Calculated properties

r2SCAN+rVV10 run on D022 WNi3 finished: density of states within about 0.4 eV of the Fermi energy = 0.635 states/eV per atom
r2SCAN+rVV10+SOC run on Ca5Pd2 (P-1), Ta substituting for Ca (4-fold site), 1 in 20 finished: density of states within about 0.4 eV of the Fermi energy = 0.694 states/eV per atom
LDA run on Mn2FePtNi4 (Cmmm) finished: calculated E_g = 0.00 eV
PBEsol run on lanthanum iron zinc oxide La2FeZnO6 (R-3, rhombohedral), Sr substituting for La, 1 of 8 replaced (remark: doubtful) finished: energy of substitution = 1.92 eV
HSE06 run on MnAl, (100) film, about 8 Å thick (on the ordered crystal's own axes), with In for the outermost Al finished: net magnetization = 1.77 μB/atom
PBEsol run on zirconium indium nitride Zr2InN (Cmcm, orthorhombic) finished: K_0 = 137 GPa
PBEsol run on TiSn4S5Se5, atomically thin sheet (remark: doubtful: it relaxed to a cell whose proportions differ from the given one's by over 8%) finished: calculated gap between the highest occupied and lowest unoccupied levels = 0.103 eV
r2SCAN run on hafnium zirconium chromium nitride Hf2ZrCrN4 (Pmmm, orthorhombic) finished: K_0 = 259 GPa
DD-RSH-CAM run on barium magnesium hydride BaMgH4 (Cmcm, orthorhombic), Bi substituting for Mg, 1 of 8 replaced (remark: doubtful) finished: calculated widest gap in the density of states around E_F = 1.686 eV
PBEsol run on rhodium platinum germanide RhPtGe2 (Pmn2_1, orthorhombic) finished: density of states within about 0.2 eV of the Fermi energy = 0.185 states/eV per atom, G_H = 77.96 GPa, modulus of elasticity (Hill average) = 204.0 GPa, Poisson's ratio (Hill) = 0.308, longitudinal wave speed c_L in a polycrystal = 4.868 km/s, transverse acoustic velocity v_T in polycrystalline form = 2.562 km/s
r2SCAN run on indium gallium aluminum phosphide InGaAl2P4 (Pmm2, orthorhombic), Si substituting for Ga, 1 of 4 replaced finished: unit-cell edge length a = 3.941 Å, lattice parameter b = 7.868 Å, cell length c = 5.542 Å, average distance from the dopant site to its 4 nearest neighbors = 2.291 Å, lattice volume change on a per-atom basis = -0.772 %
r2SCAN run on intermetallic Pd3In7 (Im-3m, cubic), Ta substituting for In (7-fold site), 1 of 28 replaced finished: energy of substitution = 2.29 eV
r2SCAN run on In8As7Sb (R3, rhombohedral), neutral In vacancy (site 4 of 4), cell size N_atoms = 32 finished: mean radial displacement of the defect's first coordination shell (positive outward) = -0.032 Å, largest displacement of a host atom = 0.479 Å
optPBE-vdW run on Ta2Nb2As5P3 (Cm, monoclinic), neutral As vacancy (next to 2 Nb, 3 P and 1 Ta), 36-atom cell, chemical potentials of the pure elements finished: defect formation energy = 2.77 eV
SevenNet-l3i5 (machine-learned potential) run on Li2BrI (I-42d, tetragonal) finished: frequency of the lowest Γ-point optical mode (negative values denote imaginary frequencies) = 46.83 cm^-1
r2SCAN+rVV10 run on lithium thallium zinc selenide LiTlZnSe2 (P3m1, trigonal), As substituting for Se (next to 1 Li and 3 Zn), 1 of 12 replaced finished: unit-cell edge length a = 4.147 Å, cell length c = 7.753 Å, average distance from the dopant site to its 4 nearest neighbors = 2.517 Å, lattice volume change on a per-atom basis = -1.496 %
HISS run on VOF (100) (P4_12_12, tetragonal), 9.2 Å thin film (remark: doubtful: it includes the strain energy of another functional's geometry) finished: surface energy per unit area = 1.17 J m-2
r2SCAN run on intermetallic CoGa2 (I4/mmm, tetragonal) finished: density of states within about 0.2 eV of the Fermi energy = 0.529 states/eV per atom
LDA run on PbSnSe2 (R3m), sheet, 4 layers (remark: doubtful) finished: work function = 5.59 eV
HSE06 run on In7GaP7Sb (Cm, monoclinic), neutral antisite Ga on the In sublattice (site 4 of 7), 32-atom cell, chemical potentials of the pure elements (remark: doubtful: it includes the strain energy of another functional's geometry) finished: defect formation energy = -0.41 eV
r2SCAN+D3(BJ) run on beta-RbSiH3 (110), 14.0 Å thin film finished: surface energy per unit area = 0.23 J m-2
r2SCAN+rVV10 run on Hf2Zr3SSe9 (Cm, monoclinic) finished: calculated E_g = 0.64 eV
HSE06 run on delafossite AgInO2, Ga substituting for Ag, 1 of 7 replaced finished: energy of substitution = -0.36 eV
HSE06 run on intermetallic Sc4ZrCu (P4/mmm, tetragonal), neutral antisite Sc on the Cu sublattice, 24-atom cell, chemical potentials of the pure elements (remark: doubtful: it includes the strain energy of another functional's geometry) finished: defect formation energy = 2.05 eV
HSE06 run on titanium platinum nickel germanide Ti3Pt2NiGe3 (Imm2, orthorhombic), (100) facet, 8.2 Å thin film finished: calculated direct band gap = 0.276 eV
SevenNet-0 (machine-learned potential) run on strontium hafnium tin oxide Sr2HfSnO6 (I4/m, tetragonal) finished: frequency of the lowest Γ-point optical mode (negative values denote imaginary frequencies) = -79.92 cm^-1
r2SCAN+D3(BJ) run on Ag2CdP2S6 (C2/c, monoclinic), atomically thin sheet, layer count 1 (remark: doubtful) finished: directionally averaged hole effective mass (harmonic mean) = 0.527 m_e
r2SCAN+D3(BJ)-ATM run on In3AsSSe2 (100) (Pmn2_1, orthorhombic), 6.2 Å thin film finished: valence band maximum below the vacuum level = 5.79 eV
MACE-MPA-0 (machine-learned potential) run on BaCu4As2 (R-3m), neutral Ba vacancy, 28-atom cell, from the pure elements finished: defect formation energy = 2.24 eV
PET-MAD-S 1.6 (machine-learned potential) run on Cs4Pb4I7Cl5 (Pm, monoclinic) finished: ω_max(Γ) of the simulation cell = 213.7 cm^-1, mixing energy relative to CsPbI3 and CsPbCl3 in the Pnma structure = 26.00 meV/atom
PBEsol run on intermetallic Tm2Pd2In (P4/mbm, tetragonal) finished: unit-cell edge length a = 7.510 Å, cell length c = 3.761 Å, crystal density = 10.42 g/cm^3, mean distance to the closest neighbouring atom = 2.829 Å, shortest interatomic distance = 2.773 Å
LDA run on copper zirconium bromide CuZrBr6 (C2, monoclinic), neutral Zr vacancy, cell size N_atoms = 32 (remark: doubtful: the moment doesn't fit the electron count, so bands are partly filled on this k-mesh) finished: total spin magnetic moment of the cell = 1.845 μ_B, highest spin moment of any atom = 0.323 μ_B